DFT results

* reaction Ni(dmap)* + H* → Ni* + Hdmap* on Ni/Si-terminated NiSi(111), Hdmap: 1-dimethylamino-2-propanol, dmap: 1-dimethylamino-2-propoxide: optB88-vdW//rev-vdW-DF2 (remark: this method puts whole depositions too far uphill) reaction energy (each species adsorbed separately) 1.81 eV
* fluorite-type CoSi2 (Fm-3m), Ru migration by the vacancy mechanism, path: the lowest for long-range travel, on Co's site, paired with a vacancy of Co: PBEsol (remark: a rival form or path lies close; not checked against measurements) migration barrier at a hydrostatic volume change of -1.5% 2.392 eV, migration barrier at a hydrostatic volume change of +1.5% 2.205 eV, migration barrier at -2% biaxial strain in the (001) plane in the most favourable orientation 2.231 eV, migration barrier at +2% biaxial strain in the (001) plane in the most favourable orientation 1.996 eV, migration barrier at -1% strain under uniaxial stress along [100] in the most favourable orientation 2.234 eV, migration barrier at +1% strain under uniaxial stress along [100] in the most favourable orientation 2.219 eV
* interstitial H in amorphous In-Ga-Zn oxide (In:Ga:Zn = 5:1:6), 162-atom sample no. 7: HISS + transition-state theory with r²SCAN prefactors (remark: a learned potential made the glass; the activation energy is too high, to judge by measurements) activation energy of the defect's diffusivity (charge +1, 100 to 400 °C) 1.36 eV, log10 of the diffusivity's Arrhenius prefactor in cm²/s (charge +1, 100 to 400 °C) -0.7
* clean W(110), HfCl4 adsorbed on a full inhibitor layer of tris(dimethylamino)(methyl)silane (bound by SiMe(NMe2)3 → SiC5H15N2* + C2H6N*; 1.3 per nm²), less one molecule per cell,, surface cell area 1.48 nm²: rev-vdW-DF2//r²SCAN+rVV10 (remark: not checked against measurements) molecular adsorption energy (negative if bound) -2.86 eV
* MoOCl4 adsorbed on bare Cu(111), coverage 1.14 per nm², reacted: split into MoOCl3 (on Cu) and Cl (on Cu), 1 Mo-Cl bond opened: vdW-DF2 (remark: the same calculation in r2SCAN+rVV10 missed its lab check; other products may be lower) reactive adsorption energy from the gas (negative if exothermic) -1.45 eV
* clean (100) surface of TiN, reaction [C6H5N]H* + Hf(NMe2)4 → [C6H5N]Hf(NMe2)3* + HNMe2 (Hf(NMe2)4 = tetrakis(dimethylamido)hafnium) at a full inhibitor layer of aniline (bound by aniline → C6H6N* + ½ H2; 4.5 per nm²), less one molecule per cell,, surface cell area 1.78 nm²: optB88-vdW//r²SCAN+rVV10 (remark: not checked against measurements) reaction energy (from the separated reactants to the adsorbed products) 0.54 eV, reaction energy (from the separated reactants to the separated products) 1.19 eV
* polar o-phase (Pca21) ZrO2 (110) film with 8 layers of metal ions and vacuum on both sides, polar axis ∥ c, surface O-to-F exchange (2 F per O) at a coverage of 3 exchanged O per 37 Å² on each face: r²SCAN+rVV10 (remark: not checked against measurements; it may have no barrier to the lower form; only metastable) mean bond length in cation layer 7 (counted from the face with the higher vacuum level) 2.130 Å, mean bond length in cation layer 8 (counted from the face with the higher vacuum level) 2.061 Å
* gas-phase reaction Ba(dmap)2 + H2O → Ba(OH)(dmap) + Hdmap, dmap: 1-dimethylamino-2-propoxo: transition-state theory on ωB97M-V//PBE0-D3(BJ) (remark: not checked against measurements; the saddle lies below the separated products; the reactants first form a complex; the barrier from the reactants' complex may be much higher) log10 of the rate per molecule in s⁻¹ under 100 Pa of the co-reactant (200 °C) 5.6, log10 of the rate per molecule in s⁻¹ under 100 Pa of the co-reactant (300 °C) 6.4
* amorphous-phase InGaZnO4, O atom (bonded to 1 In, 2 Ga and 1 Zn; 3.96 Å from the defect) at interstitial H (charge -1; as H on metal; nearest metals Ga at 1.6 Å, Ga at 2.1 Å, Zn at 3.3 Å, In at 3.3 Å and Ga at 3.3 Å): r²SCAN (remark: such values missed their lab check; a learned potential made the glass; usually not the lowest form at this charge) quadrupole coupling C_Q of ¹⁷O -3.48 MHz, field-gradient asymmetry η 0.81
* Ga/W co-substituted anatase TiO2 with 2 Ga and 1 W on the Ti sublattice per 8 f.u., energetically preferred among sampled configurations, mechanically free: r²SCAN+rVV10 (remark: this method missed its lab check; these methods wrongly put other TiO2 phases below rutile) energy relative to the rutile phase 39.2 meV per formula unit
* Ni on the Al site at the coincidence interface between NiAl(110) and Ta-terminated TaN(0001) in the WC structure, antisite areal density 1/1.51 nm⁻², 13:20 coincidence-site supercell, twisted by 16.1°, with 1.5% and -0.6% strain on TaN: RPBE (remark: not checked against measurements; an idealized interface, with no sites tried inside the TaN) segregation energy from a substitutional site in bulk NiAl (negative if bound) (most stable site) -0.80 eV
* amorphous mixed oxide of indium, gallium and zinc in the atomic proportions 10:1:1, In atom (bonded to 4 O; 3.11 Å from the defect) at an O vacancy (charge +2; the missing O was bonded to 3 In; nearest metals In at 2.3 Å, In at 2.3 Å, In at 2.5 Å, In at 3.1 Å and In at 3.2 Å): LAK on r²SCAN geometries (remark: such values missed their lab check, which had only other elements; a learned potential made the glass) quadrupole coupling C_Q of ¹¹⁵In 168 MHz
* clean Ru(0001), tetrakis(dimethylamido)hafnium adsorbed on a full inhibitor layer of hexafluoroacetylacetone (enol) (bound by Hhfac → C5HO2F6* + ½ H2; 2.5 per nm²), less one molecule per cell,, cell footprint 1.57 nm², gas pressure set to 10 Pa: transition-state theory on r²SCAN+rVV10 (remark: not checked against measurements; with estimated vibrations) log10 of the equilibrium fractional coverage by the intact molecule, ignoring reactions (250 °C) -2.1
* isolated neutral K–Ru atom pair, collision: head-on, energy: CM frame, electronic state: lowest found: scalar-relativistic ωB97M-V (remark: not checked against measurements) distance of closest approach (at 1 eV) 1.947 Å, distance of closest approach (at 3 eV) 1.754 Å, distance of closest approach (at 10 eV) 1.536 Å, distance of closest approach (at 30 eV) 1.305 Å, distance of closest approach (at 100 eV) 1.028 Å, distance of closest approach (at 300 eV) 0.804 Å
* the gas-phase reaction Rh(thd)3 + H2 → RhH(thd)2 + Hthd, thd: 2,2,6,6-tetramethyl-3,5-heptanedionato: transition-state theory on ωB97M(2)//PBE0-D3(BJ) (remark: not checked against measurements; oxidative addition wasn't searched) log10 of the rate per molecule in s⁻¹ under 100 Pa of the co-reactant (200 °C) -13.5, log10 of the rate per molecule in s⁻¹ under 100 Pa of the co-reactant (300 °C) -10.2, log10 of the rate per molecule in s⁻¹ under 100 Pa of the co-reactant (400 °C) -8.0
* platinum dialuminide (Fm-3m), O_i defect: r²SCAN relaxation volume (192-site supercell) 11.4 Å³, distance from the defect atom to the nearest Al atom 1.73 Å, Bader charge of the O defect atom -1.56 e
* reaction ZrI4(g) → ZrI3(g) + I(g): PBE0-D3(BJ)//ωB97X-D3(BJ) (remark: not checked against measurements) bond dissociation energy at 0 K 3.42 eV
* a free-standing (100) film of 8 cation layers cut from tetragonal (P42/nmc) HfO2, indexed on a 3.6 × 3.6 × 5.2 Å cell, with 3 NH3 taken up on each face per 37 Å² cell: r²SCAN+rVV10 (remark: not checked against measurements; some molecules are loosely bound and turn easily; sensitive to the arrangement of H) change from the bulk in the spacing between cation layers 1 and 2 (counted from the face with the higher vacuum level) -14.4 %, change from the bulk in the spacing between cation layers 2 and 3 (counted from the face with the higher vacuum level) 10.2 %, change from the bulk in the spacing between cation layers 3 and 4 (counted from the face with the higher vacuum level) -5.5 %, change from the bulk in the spacing between cation layers 4 and 5 (counted from the face with the higher vacuum level) 5.1 %, change from the bulk in the spacing between cation layers 5 and 6 (counted from the face with the higher vacuum level) -5.9 %, change from the bulk in the spacing between cation layers 6 and 7 (counted from the face with the higher vacuum level) 11.2 %
* elemental silicon, Li_i defect, charge +1, Td symmetry, atom: the defect's Li, with 10 Si as neighbours: r²SCAN on-site force constant (stiffest axis, with all other atoms held) 4.11 eV/Å², on-site force constant (middle axis, with all other atoms held) 4.11 eV/Å², on-site force constant (softest axis, with all other atoms held) 4.06 eV/Å²
* gas-phase dissociation GaMe(SMe) → Ga(SMe) + CH3: ωB97M-V//ωB97X-D3(BJ) (remark: not checked against measurements) bond dissociation energy at 0 K 1.15 eV
* Ni2 Sb2 Sr1 (I4/mmm), after r2SCAN structural relaxation: r²SCAN + Boltzmann transport with a constant mean free path (remark: this method missed its lab check) ordinary weak-field Hall coefficient at 295 K (negative if electron-like) (field along a) 2.16 ×10⁻¹⁰ m³/C, ordinary weak-field Hall coefficient at 295 K (negative if electron-like) (field along c) -0.241 ×10⁻¹⁰ m³/C, ordinary weak-field Hall coefficient at 295 K (negative if electron-like) (averaged over directions) 1.36 ×10⁻¹⁰ m³/C
* hydrogenated amorphous silicon carbide (a-SiC:H, 42 at.% H, Si40C44H60 cell), reaction Si-H + H2 → Si-H + H2 of one molecule with one Si-H bond, for a single site chosen for its low-energy transition state, bond length 1.47 Å, the Si under attack bound to 1 H and 3 C and the departing H to 1 Si: PBE0-D3(BJ) on r²SCAN+rVV10 geometries (remark: the same calculation in r2SCAN+rVV10 missed its lab check on reaction energies; the glass is a bond-switching model; an exchange, so it measures only a rearrangement of the glass) reaction energy (from the free gas and the empty glass, with the by-product removed to the gas, negative if favourable) 0.00 eV
* alpha-aluminum(III) oxide, Sn_Al defect, charge -1, atom: O with 3 Al at 1.79 to 1.89 Å, 1 Sn at 2.16 Å and 1 O at 2.29 Å, 2.2 Å from the defect: PBEsol ΔSCF on r²SCAN geometries (remark: such values missed their lab check) core-level O 1s binding-energy shift (relative to the perfect crystal) -1.35 eV
* (Mg, Si)-codoped w-GaN with Mg on 16.7% and Si on 16.7% of cation sites, (0001) layer biaxially strained by 0%, one Ga32Mg8Si8N48 quasirandom cell, no configurational averaging: LDA (remark: not checked against measurements) static permittivity perpendicular to c (at fixed strain) 9.71, static permittivity along c (at fixed strain) 10.71